DFT results

formula  symmetry  system  method  calculated band gap [eV]  measured
Fe1 S6 Ta2  Cm  -  HSE06+D3  1.93  -
InSnSb  P3m1  (11-20) surface, 10.7 Å film  PBEsol  0.00  -
Cl1 O2 Sb1 Sr1(010) surface  P2₁/m  4.2 Å film  PBEsol  2.87  -
Pt1 Se5 Ta1  Cmcm  2D sheet, 2 layers  N12-SX  0.00  -
YGeS  I4/mmm  (100) surface, 5.6 Å film  HSE06  0.00  -
Au2 Cu1 Ni3 Sn6(101̄0) surface  P3̄1m  12.2 Å film  r2SCAN+rVV10  0.00  -
Au1 Nb2 Ta3(101) surface  P4/mmm  12.6 Å film  HSE06  0.00  -
S1 Se1 Sr6 Te4  C2/m  -  LDA  1.92  -
Cl5 Cr1 F1 La1  I4mm  -  HSE06  3.33  -
zinc blende LiCl(110) surface  -  11.5 Å film  LDA  5.77  bulk LiCl (NaCl structure, Fm-3m): band gap = 9.5 eV (approximate value)
HgZnSe2  Cm  (010) surface, 10.3 Å film  HSE06  1.70  -
Mg3ZnO4  P4/nmm  (100) surface, 6.0 Å film  PBEsol+D3(BJ)  1.39  -
Ta  Pm3̄n  -  HSE12s  0.00  Ta (Im-3m): band gap = 0 eV (a metal, no gap)
As1 Li1 Rb2(010) surface  Cmcm  16.4 Å film  HSE06  0.34  -
H1 Nb1 Po2  R3m  2D sheet, 1 layer  HISS  1.72  -
Ba2 La4 O2 Sb3(101) surface  I4/mmm  4.8 Å film  HSE06  0.00  -